Simulation summary

r2SCAN meta-GGA run on V7Ni6 (space group R-3m) finished: plasma frequency = 1.53 eV, rms Fermi velocity = 1.03 ×10⁵ m/s, resistivity times mean free path = 23.9 ×10⁻¹⁶ Ω m², lowest plasma frequency = 1.39 eV, highest plasma frequency = 1.59 eV, resistivity times mean free path along best axis = 22.2 ×10⁻¹⁶ Ω m²
r²SCAN+rVV10 run on SnLaSb2 (space group P4/nmm) finished: electrons per atom (filled shells, La 5d) = 2.2, electrons per atom (filled shells, La 4f) = 0.2, band centre from the Fermi level (filled shells, La 4f) = -1.27 eV, electrons per atom (filled shells, Sn 5s) = 1.7, band centre from the Fermi level (filled shells, Sn 5s) = -6.53 eV, electrons per atom (filled shells, Sn 5p) = 2.3
r2SCAN meta-GGA run on Ga3Rh4Y (space group R-3m) finished: theoretical band gap = 0.00 eV
r2SCAN meta-GGA run on GaFrO2 (space group Ima2) finished: mean Bader charge (Fr) = 0.85 e, mean Bader charge (Ga) = 1.94 e, mean Bader charge (O) = -1.40 e
r2SCAN meta-GGA run on AuRuBa6 (space group R-3) finished: magnetic moment = 0.13 μB per atom
r2SCAN meta-GGA run on HfTaV4 (space group F-43m) finished: states at the Fermi level per eV per atom of its element (Hf 5d) = 1.08, states at the Fermi level per eV per atom of its element (Ta 5d) = 0.86, states at the Fermi level per eV per atom of its element (V 3d) = 1.40
r2SCAN meta-GGA run on Rh2AuIn (space group Fm-3m) finished: formation energy = -0.17 eV per atom
r2SCAN meta-GGA run on LiMnH3 (space group Pmmn) finished: magnetic moment = 0.60 μB per atom
r2SCAN meta-GGA run on ordered IrIn0.5Ga0.5 (space group P4/mmm) finished: resistivity times mean free path along worst axis = 14.2 ×10⁻¹⁶ Ω m²
r²SCAN + SOC run on MoWSe2S2 (space group P-6m2) finished: valence spin splitting = 0.00 meV, conduction spin splitting = 24 meV
r2SCAN meta-GGA run on NaAlP2O7 (space group P21/c) finished: distance to the next valence band = 0.05 eV
r²SCAN+rVV10 run on Pt3Ta4S16 (space group C2/m) finished: mean Bader basin volume (Pt) = 15.6 Å³, mean Bader basin volume (Ta) = 11.5 Å³, mean Bader basin volume (S) = 22.0 Å³